First-principles data

## amorphous-phase In₂O₃, O atom (bonded to 4 In; 3.98 Å from the defect) at an O vacancy (charge +2; the missing O was bonded to 4 In; nearest metals In at 2.2 Å, In at 2.4 Å, In at 2.4 Å, In at 2.7 Å and In at 4.0 Å)
HSE06 on r2SCAN geometries results
remark: such values missed their lab check; a learned potential made the glass; the sign means little, as η is near 1
NQCC C_Q for ¹⁷O: -0.87 MHz

## clean (100)-oriented TiN surface, reaction [C4H7O]* + Ru(PhEt)(Et-chd) → [C4H7O]Ru(PhEt)* + Et-chd (Ru(PhEt)(Et-chd) = (1-ethyl-1,4-cyclohexadiene)(ethylbenzene)ruthenium) at a full inhibitor layer of butanal (bound by butanal → C4H7O* + ½ H2; 5.6 per nm²), less one molecule per cell,, at a gas pressure of 10 Pa, in a 1.78 nm² simulation cell
transition-state theory on r2SCAN+rVV10 results
remark: not checked against measurements; from a constrained structure, not a true saddle; the separated products may be too high; the true top may be higher; with estimated vibrations
log₁₀ of the net reaction rate per surface site (s⁻¹) at 150 °C, side reactions ignored: -26.8
log₁₀ of the net reaction rate per surface site (s⁻¹) at 250 °C, side reactions ignored: -22.0
log₁₀ of the net reaction rate per surface site (s⁻¹) at 350 °C, side reactions ignored: -18.6

## TiBr* dissociation to Ti* and Br* on the Al-terminated Al₃Ti(110) surface
harmonic transition-state theory on r2SCAN+rVV10//rev-vdW-DF2 results
remark: the same calculation in rev-vdW-DF2 missed its lab check on barriers; the saddle has no imaginary mode on a rigid slab; the program warned about an electronic state
log10 of the reverse rate coefficient in s⁻¹ per surface site at 300 °C, for unit coverages of the reacting species: 9.9

## 4H-silicon carbide, Fe on the Si site, 4H polytype, Si(h) site, q = +1, 1 unpaired electron, no phonon-carrier scattering, defect concentration 1×10²⁰ cm⁻³, directionally averaged
HSE06 (partly with r2SCAN force constants) + T-matrix and Boltzmann transport results
remark: the same calculation in r2SCAN missed its lab check on dopants that give free carriers; the defect's scattering is probably a little low; leaves out scattering by the defect's spin or reorientation; from a small supercell, whose images affect the defect strongly
lattice thermal conductivity κ_L at 300 K for a boundary mean free path of 20 nm: 25.0 W m-1 K-1
lattice thermal conductivity κ_L at 300 K for a boundary mean free path of 100 nm: 53.3 W m-1 K-1
lattice thermal conductivity κ_L at 300 K for a boundary mean free path of 1000 nm: 104 W m-1 K-1

## anatase titanium dioxide (I4₁/amd, no. 141), complex of an O monovacancy and Al on the Ti site, charge +2, spin 1/2, about C1 symmetry, nucleus: Al with 5 O at 1.77 to 1.86 Å, part of the defect, 5.69 Å from the atom with the most spin
DD-PBE0 on HSE06 geometries results
remark: the defect's images may have set the spin's place
quadrupole coupling constant C_Q(²⁷Al): 7.29 MHz
net spin within the atom's Voronoi cell: 0.000 electrons

## Ru(0001) with a quarter monolayer of atomic oxygen adsorbed at hcp hollows in a (2×2) arrangement, S atom (in F3S; bonded to 3 F, and to Ru of the surface) of reacted SF4 (split into F3S (on Ru) and F (on Ru)), adsorbed at a surface density of 0.99 × 10¹⁴ per cm²
RPBE ΔSCF on r2SCAN+rVV10 geometries results
remark: not checked against measurements; other products may be lower
S 2p3/2 chemical shift from sulfur bonded to 4 F in the free SF₄ molecule, vacuum-referenced by adding the adsorbate-free surface's work function: -4.99 eV

## otherwise H-passivated Si(110) surface, reaction F* + H* → HF(g) (recombinative desorption) at two bonded surface atoms (Ge-F and Ge-H), 1.25 nm² surface cell
rev-vdW-DF2//r2SCAN+rVV10 results
remark: r2SCAN+rVV10 missed its lab check on barriers
activation energy barrier (E_a): 1.92 eV
reverse barrier from the adsorbed products: 0.54 eV

## the reaction Al(iPr-amd)(C2H5)* → Al(iPr-amd)* + C2H5* on Al-terminated θ-CuAl2(001), iPr-amd: N,N'-diisopropylacetamidinate
harmonic transition-state theory on optB88-vdW//rev-vdW-DF2 results
remark: the same calculation in rev-vdW-DF2 missed its lab check on barriers; the saddle has no imaginary mode on a rigid slab
log10 of the forward rate coefficient in s⁻¹ at 200 °C: 2.6
log10 of the forward rate coefficient in s⁻¹ at 300 °C: 4.3
log10 of the forward rate coefficient in s⁻¹ at 400 °C: 5.5
log10 of the reverse rate coefficient in s⁻¹ per surface site at 300 °C, for unit coverages of the reacting species: 6.8

## hydroxylated α-cristobalite SiO₂(101) (single silanols, 4.9 OH/nm²), C atom (in C8H21HfN2; bonded to 3 H and C; one of 4 alike) of the adsorbed product of the step O-Hf(NEt2)3* → O-HfH(NEt2)2* + EtN=CHMe (earlier: Hf(NEt2)4 binds at O-H and loses NEt2 as HNEt2), adsorbed at a surface density of 0.61 × 10¹⁴ per cm²
r2SCAN ΔSCF on r2SCAN+rVV10 geometries results
remark: not checked against measurements; the product may have lower forms
core-level C 1s binding-energy shift (relative to C bonded to 3 H and C in gaseous Hf(NEt2)4): 0.04 eV
initial-state part of the C 1s shift (relative to C bonded to 3 H and C in gaseous Hf(NEt2)4): 0.37 eV
final-state (screening) part of the C 1s shift (relative to C bonded to 3 H and C in gaseous Hf(NEt2)4): -0.33 eV

## amorphous In-Ga-Zn oxide (In:Ga:Zn = 1:3:6), O atom (bonded to 1 In, 1 Ga and 1 Zn; 3.25 Å from the defect) at an O vacancy holding one H (charge +1; as H on metal; the missing O was bonded to 1 In, 1 Ga and 1 Zn; nearest metals Ga at 2.0 Å, Zn at 2.3 Å, In at 2.7 Å, Zn at 3.3 Å and Zn at 3.5 Å)
DFT (r2SCAN) results
remark: such values missed their lab check; a learned potential made the glass; includes a lasting rearrangement of the glass
NQCC C_Q for ¹⁷O: 4.27 MHz
asymmetry parameter of the nuclear quadrupole interaction: 0.75

## aqueous [Ru(NH3)2(OH)(H2O)3]²⁺, octahedral, doublet
B3LYP-D4/C-PCM with no outer waters results
max. harmonic vib. freq.: 3807 1/cm

## amorphous HfO₂ surface with an OH density of 6.7 nm⁻², reaction [C2H3O2]* + HfCp2Me2 → Me* + [C2H3O2]Hf(C5H5)2Me* (HfCp2Me2 = bis(cyclopentadienyl)dimethylhafnium) at a full inhibitor layer of acetic acid (bound by AcOH + OH* → C2H3O2* + H2O; 6.7 per nm²), 1.19 nm² supercell
optB88-vdW//r2SCAN+rVV10 results
remark: not checked against measurements; one patch of a glass that a learned potential made
energy change of reaction from isolated reactants to adsorbed products: 0.72 eV

## N-for-O substitution in amorphous In-Zn oxide with 1 In to every 5 Zn, E_F at the CBM, chemical potentials referenced to ½N₂ and ½O₂
HSE06 (relaxed in HSE06) results
remark: a learned potential made the glass; not checked against measurements, and a related check on crystals missed
standard deviation of the defect formation energy across sites (q = +1): 0.39 eV
standard deviation of the defect formation energy across sites (q = 0): 0.13 eV
standard deviation of the defect formation energy across sites (q = -1): 0.22 eV

## Rh₂Sb (Pnma, no. 62), geometry optimized at the r²SCAN level, axis convention b < a < c
PBEsol + Boltzmann transport with a constant mean free path results
remark: not checked against measurements
[ρ(B) − ρ(0)]/ρ(0) (orbital, B ⊥ J, mean of three axes, Bλ = 100 T nm): 1.8 %
[ρ(B) − ρ(0)]/ρ(0) (orbital, B ⊥ J, mean of three axes, Bλ = 1000 T nm): 52 %
orbital Δρ/ρ (B ∥ I, three-axis average, Bℓ = 100 T nm): 0.75 %
orbital Δρ/ρ (B ∥ I, three-axis average, Bℓ = 1000 T nm): 14 %

## gas-phase dissociation InMe2(nBu)⁻ → InMe(nBu)⁻ + CH3
ωB97M-V//ωB97X-D3(BJ) results
remark: not checked against measurements
E_diss at 0 K: 1.73 eV

## tantalum (Im-3m, no. 229), Al randomly substituted for Ta, 12.0 for every 100 atomic sites of the perfect crystal
DFT (PBEsol) results
rms displacement u_rms of atoms from their lattice sites: 0.07 Å
largest principal strain against the perfect crystal at equal volume (in any cell, uncertain by up to 2 points): 0.7 %

## interstitial O in amorphous In-Ga-Zn oxide (In:Ga:Zn = 1:1:2), at a site where it rests at charge 0 as a peroxide ion, with O bonded to Zn at 1.98 Å, In at 2.30 Å, In at 2.33 Å, and O bonded to Zn at 2.05 Å, Zn at 2.30 Å
HSE06 (relaxed in HSE06) results
remark: a learned potential made the glass; not checked against measurements, and a related check on crystals missed; the RPA puts such levels lower in energy; one site in one model
transition level (0/2-) below E_c: 1.36 eV

## Si(111), with one F on each top Si atom, etch step (*Si)3Si• + CH2F2(g) → (*Si)3SiF + CH2F(g) (the dangling bond taking F from CH2F2), 1.15 nm² cell
RPBE//r2SCAN+rVV10 results
remark: not checked against measurements
pre-reaction adsorption energy, negative for a bound state: 0.05 eV
ΔE_r from isolated reactants to desorbed products: -0.38 eV
reaction energy from the separated reactants to the adsorbed products, before desorption: -0.35 eV
ΔE_des of the gaseous product: -0.03 eV

## interstitial O in non-crystalline In-Zn oxide of metal ratio In:Zn = 2:1, peroxo species when q = 0, r(O–In) = 2.17, 2.18 Å and, for the partner atom, r(O′–In) = 2.14, 2.26 Å
hybrid DFT (HSE06) results
remark: a learned potential made the glass; not checked against measurements, and a related check on crystals missed; a single hole may be bound too weakly; one site in one model
correlation energy U: -0.78 eV

## β-Si3N4 (P63/m), C on Si's site next to interstitial H, net spin 0 μB at charge -1 and 1 μB at charge -2
HISS results
remark: it has rearranged away from the named sites; one charge is never the lowest (negative U); one vibration describes it poorly; from an extrapolated curve; such barriers missed their lab check, and real ones can be far lower
classical electron capture barrier at charge -1 from the configuration coordinate diagram: 0.41 eV
Marcus-theory energy barrier to electron capture, initial charge -1: 0.14 eV
activation barrier for capture of a hole at charge -2, Marcus model: 0.83 eV

## amorphous InGaZnO4, O atom (bonded to 1 In, 1 Ga and 1 Zn; 3.98 Å from the defect) at interstitial H (charge +1; as a hydroxyl; nearest metals Ga at 2.5 Å, Zn at 2.5 Å, Zn at 2.5 Å, Zn at 2.6 Å and Ga at 3.0 Å)
DFT (r2SCAN) results
remark: not checked against measurements; a learned potential made the glass; without the cell's charged background, about 0.2 eV higher per unit of positive charge; with the core hole its sign may differ
O 1s binding energy shift without final-state effects, relative to the O average in the defect-free film: 0.14 eV
initial-state chemical shift of the O 1s XPS binding energy from the same atom's defect-free value: 0.13 eV

## LaF₃(0001) facet, reaction La* + 3 F* + C2H6(g) → La vacancy + LaF2(C2H5)(g) + HF(g) at a top La atom (originally bonded to 9 F), 1.33 nm² surface cell
HSE06-D3(BJ)//r2SCAN+rVV10 results
remark: r2SCAN+rVV10 missed its lab check on which materials etch
energy change of the overall reaction per etched atom: 8.55 eV

## bare RuAl(110), Mo atom (bonded to 5 Cl, and to Al of the surface) of intact adsorbed MoCl5, coverage 1.00 per nm²
r2SCAN on r2SCAN+rVV10 geometries results
remark: at best metastable, as a reacted form is lower; may include a change of magnetic state
final-state Bader charge of Mo, including the core-hole charge: 0.99 e
local spin moment of Mo in the presence of the core hole: -1.72 μ_B
change in adsorbate Bader electron population from the ground state to the core-hole state (overestimates electron transfer): 1.10

## monoclinic ZrO₂ (P21/c) alloyed with La and Nb at 3.12% and 3.12% of the metal sites, respectively, σ = 0, single SQS configuration, Zr₃₀LaNbO₆₄
HSE06 on r2SCAN+rVV10 geometries results
remark: not checked against measurements
relative energy (polar Pca2_1 phase = 0): -50.6 meV per formula unit

## gaseous NEtMe, name: ethylmethylaminyl radical
ωB97M-V//ωB97X-D3(BJ) results
remark: not checked against measurements
vertical ionization energy: 9.26 eV
adiabatic ionization energy (rearranged cation): 5.19 eV
vertical electron affinity (VEA): 0.36 eV
vertical detachment energy of the anion: 0.63 eV

## Mo(110) with adsorbed CH₂CHO
rev-vdW-DF2 results
net charge of the adsorbed species by Bader analysis: -1.04 e
ΔΦ upon adsorption (1 adsorbate per 1.12 nm²): -0.32 eV
ω_max of the adsorbate (harmonic): 3034 1/cm

## gas-phase dissociation BMe2(OEt) → BMe(OEt) + CH3
PBE0-D3(BJ)//ωB97X-D3(BJ) results
remark: not checked against measurements
BDE at 0 K: 4.23 eV

## In-Ga-Zn oxide (amorphous, 2:1:3 metal atomic ratio), O atom (bonded to 2 In and 2 Zn; 2.66 Å from the defect) at an O vacancy (charge +2; the missing O was bonded to 1 In, 1 Ga and 2 Zn; nearest metals Zn at 2.1 Å, Zn at 2.2 Å, In at 2.4 Å, Ga at 2.5 Å and In at 3.0 Å)
DFT (r2SCAN) results
remark: such values missed their lab check; a learned potential made the glass
NQCC C_Q for ¹⁷O: -2.67 MHz
asymmetry parameter of the nuclear quadrupole interaction: 0.64

## the reaction Al(C2H5)2* + TiCl4* → Al(C2H5)2Cl* + TiCl3* on Al-terminated γ-TiAl(110)
harmonic transition-state theory on r2SCAN+rVV10//rev-vdW-DF2 results
remark: the same calculation in rev-vdW-DF2 missed its lab check on barriers; the energy of spin polarization is rev-vdW-DF2's; the program warned about an electronic state; the slab's lower magnetic state isn't used; a reactant or product has no intact minimum
log10 of the reverse rate coefficient in s⁻¹ per surface site at 300 °C, for unit coverages of the reacting species: 9.9

## amorphous In-Ga-Zn oxide (In:Ga:Zn = 3:2:1), Zn atom (bonded to 5 O; to 4 O without the defect; 4.00 Å from the defect) at an O vacancy holding one H (charge -1; as H on metal; the missing O was bonded to 2 In and 2 Ga; nearest metals In at 2.0 Å, In at 2.3 Å, Ga at 2.3 Å, Ga at 2.3 Å and In at 2.9 Å)
DFT (r2SCAN) results
remark: such values missed their lab check; a learned potential made the glass; it may ionize in a larger cell; metals trap two of the electrons, and in HSE06 such forms are almost never as stable as charge +1
⁶⁷Zn quadrupole coupling C_Q (eQV_zz/h): 21.0 MHz
asymmetry parameter of the nuclear quadrupole interaction: 0.84

## aqueous cleavage of the Si-N bond of Si(OH)2-NH in the ring Si(OH)2NH(SiH2NH)3 (a cluster model of silicon nitride) by F⁻, 3 added explicit waters, c(etchant) = 1 mol/L, along the associative path
r2SCAN-D4/SMD//B3LYP-D4 results
remark: this method missed its lab check; the change with temperature is unreliable; ωB97M-V's Si-N barriers are far below those from measured etch rates
log10 k (Eyring, per bond, k in s⁻¹, 80 °C, 1 M etchant): 1.9

## gas-phase dissociative ionization e⁻ + AlMe(vinyl) → AlMe + C2H3⁺ + 2 e⁻
CCSD(T)//ωB97X-D3(BJ) results
remark: not checked against measurements
thermochemical threshold at 0 K: 10.82 eV